{"compound": "HfTiS2Se2", "space_group": "Cm", "system": "2D slab, thickness 1 layer", "method": "LDA", "work function [eV]": 5.7}